Computed values

1. reaction CH₃I(g) + e⁻ → CH₂I(g) + H⁻(g): ωB97M-V//ωB97X-D3(BJ) (remark: not checked against measurements) thermochemical threshold energy at 0 K 3.53 eV
2. 4H-SiC (P63mc), interstitial C, net spin 1 μB at charge +1 and 2 μB at charge 0: r2SCAN + one-dimensional multiphonon theory with HSE06 coupling (remark: the spin is unsure; other routes probably dominate; depends on where the coupling is taken; such values missed their lab check badly, and real capture can be far faster) direct multiphonon capture cross-section at 300 K (hole capture at charge 0) 2.9e-18 cm²
3. the gas-phase reaction RuOF3 → RuF3 + O: a collision-limit estimate on PBE0-D3(BJ) with Lindemann falloff (remark: not checked against measurements) log10 of an upper bound on the rate constant in s⁻¹ (300 °C, in 100 Pa of N2) -18.2
4. gas-phase reaction Hf(CH3)2Cp2 + SiF(OH)(OSiH3)2 → Hf(OSiF(OSiH3)2)(CH3)2Cp + CpH, second reactant: a molecular model of a silanol beside a fluoride; surface modeled: silica: r2SCAN-D4//ωB97X-D3(BJ) (remark: not checked against measurements) reaction enthalpy at 298 K -20.1 kJ/mol
5. electron-induced heterolytic cleavage CHF₂CF₂CHF₂ → CHF₂CF₂CHF⁺ + F⁻ in the gas phase, parent molecule: 1,1,2,2,3,3-hexafluoropropane: ωB97M-V//ωB97X-D3(BJ) (remark: not checked against measurements) thermochemical threshold energy at 0 K 10.77 eV
6. bare anatase TiO2(101), ligand transfer O* + SOCl2 → O-SOCl* + Cl*, which hands Cl to a top Ti atom (originally bonded to 5 O), 1.55 nm² cell: RPBE//r2SCAN+rVV10 (remark: not checked against measurements) adsorption energy before reaction (negative if bound) 0.09 eV, reaction energy (from the separated reactants to the product) -0.07 eV, reaction energy (from the separated reactants to the product, at the best site found) -0.39 eV
7. hexagonal C (P6₃/mmc), cleavage along the (101̄0) plane, graphitic phase: r2SCAN+rVV10 (remark: this method missed its lab check; may depend on the slab's thickness; r2SCAN probably overstates the clean faces' magnetism; leaves out plastic flow and lattice trapping) Griffith mode-I fracture toughness (lowest over the crack front's directions) 0.95 MPa m^0.5, Griffith mode-I fracture toughness (highest over the crack front's directions) 2.64 MPa m^0.5
8. bare Si(001)-2×1, band of the Si-H stretch of SiH bonded to C and two Cl (one mode per cell) at the reacting site after the step SiH2Cl2(g) → SiHCl2* + H* (at the two atoms of one dimer (bare Si and bare C)), 2.4 nm² supercell: rev-vdW-DF2 (remark: the product may have lower forms) mean length of the stretching bonds 1.493 Å
9. a-Ga-Zn-O (cation ratio Ga:Zn = 1:1), O atom (bonded to 2 Ga and 1 Zn; 2.61 Å from the defect) at interstitial H (charge -1; as H on metal; nearest metals Zn at 1.6 Å, Ga at 2.6 Å, Zn at 2.6 Å, Zn at 3.0 Å and Ga at 3.1 Å): r2SCAN (remark: such values missed their lab check; a learned potential made the glass; usually not the lowest form at this charge) quadrupole coupling C_Q of ¹⁷O -5.15 MHz, field-gradient asymmetry η 0.67
10. amorphous InGaZnO_x (In/Ga/Zn molar ratio 1/1/2), In atom (neighbours O at 2.08, 2.12, 2.12, 2.15 and 2.53 Å; nearest metal Ga at 3.07 Å; 4.18 Å from the defect) at an O vacancy (charge +1; the missing O was bonded to 1 In, 1 Ga and 2 Zn; nearest metals Zn at 1.9 Å, Zn at 1.9 Å, In at 2.2 Å, Ga at 2.9 Å and Ga at 3.6 Å): LAK on r2SCAN geometries (remark: not checked against measurements; a learned potential made the glass; it may ionize in a larger cell; the isotropic part lacks core polarization; this form is never the stable one in HSE06) isotropic ¹¹⁵In hyperfine coupling 75.0 MHz, principal ¹¹⁵In hyperfine value (smallest in size) 74.0 MHz, principal ¹¹⁵In hyperfine value (middle in size) 74.0 MHz, principal ¹¹⁵In hyperfine value (largest in size) 76.0 MHz
11. gas-phase bond cleavage in SnF₄(NH₃)⁻ yielding SnF₃(NH₃) + F⁻: ωB97M-V//ωB97X-D3(BJ) (remark: not checked against measurements) dissociation energy at 0 K 2.90 eV
12. a C vacancy near the interface of SiO2 on the polar faces of 4H-SiC, 3.1 Å into the 4H-SiC from interface 2, the C face, (000-1), of 4H-SiC against SiO2, at a site bonded to 4 Si: TASK (remark: one site in one model; the carrier is trapped on other atoms nearby; the same calculation in HSE06 missed its lab check) effective correlation energy U (charge +1) -0.28 eV, effective correlation energy U (charge 0) 1.69 eV, effective correlation energy U (charge -1) 0.13 eV
13. isolated slab with 6 metal-atom layers built from bulk P42/nmc HfO₂ in the (110) orientation, HF adsorbed on both surfaces at 1 per 26 Å² each, indexed to lattice parameters 3.6, 3.6 and 5.2 Å: r2SCAN+rVV10 (remark: not checked against measurements; it may have no barrier to the lower form; only metastable) mean bond length of OH bound to 2 cations (at the surface) 2.20 Å, mean Bader charge of OH bound to 2 cations (at the surface) -0.68 e
14. α-cristobalite SiO₂(101) with single silanols (one OH per surface Si) at 4.9 per nm², reaction O-H* + Sb(OEt)3 → O-Sb(OEt)2* + EtOH (first ligand exchange), surface cell area 1.63 nm²: RPBE//r2SCAN+rVV10 (remark: r2SCAN+rVV10 missed its lab check on barriers; a lower path may exist) activation barrier (from the adsorbed state) 0.66 eV, transition-state energy (relative to the separated reactants) 0.69 eV, reverse barrier (from the adsorbed products) 0.86 eV, overall barrier (largest rise from any state to a later one, desorption included) 0.69 eV
15. HCOOH* dissociation to COOH* and H* on the Mo(110) surface at a Cp precoverage of 2.3 nm⁻², 1.75 nm² surface supercell: optB88-vdW//rev-vdW-DF2 (remark: not checked against measurements) reaction energy (each species adsorbed separately) -0.55 eV
16. reaction Ru(dmpd)* → Ru(CH3C(CH)CHC(CH2)CH3)* + H* on Ru(0001), dmpd: 2,4-dimethylpentadienyl: optB88-vdW//rev-vdW-DF2 (remark: this method puts whole depositions too far uphill) reaction energy (each species adsorbed separately) -0.30 eV
17. an isolated pair of neutral Kr and Pd atoms, lowest electronic state found, head-on collision, by centre-of-mass energy: scalar-relativistic r2SCAN (remark: not checked against measurements) distance of closest approach (at 1 eV) 2.021 Å, distance of closest approach (at 3 eV) 1.861 Å, distance of closest approach (at 10 eV) 1.637 Å, distance of closest approach (at 30 eV) 1.402 Å, distance of closest approach (at 100 eV) 1.134 Å, distance of closest approach (at 300 eV) 0.904 Å
18. hexagonal Ba₅Ga₅Sn (P6̄m2), crystal structure from r2SCAN: LAK mean Fermi velocity 5.00 ×10⁵ m/s
19. the reaction OSiO* → SiO* + O* on Ru/Si-terminated CsCl-type RuSi(110): harmonic transition-state theory on optB88-vdW//rev-vdW-DF2 (remark: the same calculation in rev-vdW-DF2 missed its lab check on barriers; the surface itself rearranges; a pose that displaces a surface atom is lower) log10 of the forward rate constant in s⁻¹ (200 °C) 0.1, log10 of the forward rate constant in s⁻¹ (300 °C) 2.4, log10 of the forward rate constant in s⁻¹ (400 °C) 4.0
20. Co(NO)* on CoSi₂(111) (Si-terminated) with 2.7 Co per nm² pre-adsorbed, 1.12 nm² surface supercell: RPBE//rev-vdW-DF2 (remark: the same calculation in rev-vdW-DF2 missed its lab check on clean surfaces; the program warned about an electronic state) formation energy (against Co(s), NH3(g), H2O(g) and H2(g)) 1.68 eV, change in adsorption energy from the clean surface (positive if weaker) 0.38 eV
21. Ni(dmap)2 adsorbed on Al/Ni-terminated NiAl(110) precovered with 12.2 Al per nm², 1.64 nm² cell, dmap: 1-dimethylamino-2-propoxide: r2SCAN+rVV10//rev-vdW-DF2 (remark: the same calculation in rev-vdW-DF2 missed its lab check on clean surfaces) adsorption energy (negative if bound) -1.88 eV, change in adsorption energy from the clean surface (positive if weaker) 0.61 eV
22. Ge_In + H near the interface of amorphous HfO₂ on amorphous In₃GaZn₂O₈, a-In₃GaZn₂O₈ side of interface 1, d = 3.3 Å: HISS (remark: one site in one model; one charge is only metastable; the glass itself may hold the carrier; its depth differs with its charge; the same calculation in HSE06 missed its lab check) transition level above valence band of amorphous In3GaZn2O8 (+2/+1) 3.71 eV
23. gas-phase reaction P(NH2)3 → P(NH2)2 + NH2: a collision-limit estimate on r2SCAN-D4//PBE0-D3(BJ) (remark: not checked against measurements) log10 of an upper bound on the high-pressure rate constant in s⁻¹ (200 °C) -16.5, log10 of an upper bound on the high-pressure rate constant in s⁻¹ (300 °C) -10.4, log10 of an upper bound on the high-pressure rate constant in s⁻¹ (400 °C) -6.0
24. N/Ti-terminated TiN(100) with adsorbed NH₃: rev-vdW-DF2 shortest bond from adsorbate N to surface Ti 2.29 Å, N-H bond length within the adsorbate 1.02 Å
25. B-Ta2O5 (C2/c), Er on Ta's site, with the pure elements as reservoirs: r2SCAN with HSE06 band edges (remark: the guest's 4f shell is frozen; not checked against measurements) formation energy with Fermi level in mid gap 1.27 eV, most stable charge with Fermi level in mid gap -2 e
26. Be-substituted m-phase Hf₀.₅Zr₀.₅O₂ (P21/c) with a Be cation fraction of 3.12% and a compensating O-vacancy fraction of 1.56%, zero pressure, one Zr₁₆Hf₁₅BeO₆₃ SQS: HSE06 on r2SCAN+rVV10 geometries (remark: not checked against measurements) calculated band gap (counting any defect levels) 5.26 eV
27. In in place of one Si atom 4.4 Å below the Si-terminated tetragonal MoSi2(112) surface: r2SCAN+rVV10 on rescaled rev-vdW-DF2 geometries (remark: the same calculation in rev-vdW-DF2 missed its lab check on pure metals) substitution energy (In taken from gaseous InH3 minus 3/2 H2, Si returned to solid Si) 0.14 eV
28. dissociative electron attachment to gas-phase PF₂Br yielding PFBr⁻ + F: r2SCAN-D4//ωB97X-D3(BJ) (remark: not checked against measurements) thermochemical threshold energy at 0 K 4.01 eV
29. elementary step AlI₃* + * → AlI₂* + I* on θ-CuAl₂(001) with Al termination: r2SCAN+rVV10//rev-vdW-DF2 (remark: this method puts whole depositions too far uphill) reaction energy (each species adsorbed separately) -0.27 eV
30. O_i in a-InGaZnO₄, at a site where it rests at charge 0 as a peroxide ion, with O bonded to Zn at 1.97 Å, Zn at 2.02 Å, In at 2.52 Å, and O bonded to Ga at 1.92 Å, In at 2.23 Å: HSE06 (relaxed in HSE06) (remark: a learned potential made the glass; not checked against measurements, and a related check on crystals missed; one site in one model) transition level above valence band (0/-2) 1.70 eV
31. aqueous [Zr(H₂O)₈] complex with a net charge of +4, SAP geometry, singlet spin state: B3LYP-D4/C-PCM with no outer waters highest harmonic wavenumber 3806 cm-1
32. the aqueous cleavage of the Ge-Sn bond of GeF3-SnH3 (a cluster model of GeSn) by HF2⁻, 3 further explicit waters, etchant at 1 mol/L, associative path: LC-ωPBE-D3(BJ)/SMD//B3LYP-D4 (remark: this method missed its lab check) Gibbs energy of the reactant complex relative to the separated reactants (25 °C) 31.5 kJ/mol, Gibbs energy of the first transition state relative to the separated reactants (Ge-F forms and H transfer, 25 °C) 28.5 kJ/mol, Gibbs energy of the first intermediate relative to the separated reactants (adduct, 25 °C) 8.4 kJ/mol, Gibbs energy of the second transition state relative to the separated reactants (Ge-F forms and H transfer, 25 °C) 31.2 kJ/mol, Gibbs energy of the second intermediate relative to the separated reactants (adduct, 25 °C) 28.5 kJ/mol, Gibbs energy of the third transition state relative to the separated reactants (Ge-Sn breaks, 25 °C) 134.5 kJ/mol